First-principles data

Q: What does SevenNet-0 (machine-learned potential) give for the (100) surface of Al3P2As (Imm2) (3.9 Å film)?
A: The surface energy is 0.60 J/m².

Q: What does AM05 give for In (I4/mmm)?
A: The density of states within about 0.4 eV of the Fermi level is 0.457 states/eV per atom.

Task: estimate the GGA-PBEsol result for Ga substituting for Si in PbSiGe2 (P-4m2) (25% Ga).
Answer: density of states within about 0.4 eV of the Fermi level 0.217 states/eV per atom

Q: What does DFT-LDA give for a (100)-oriented BaFe₂S₄ surface (I4/m, tetragonal) (7.3-Å-thick slab) (remark: doubtful)?
A: The density of states within about 0.2 eV of the Fermi level is 0.927 states/eV per atom.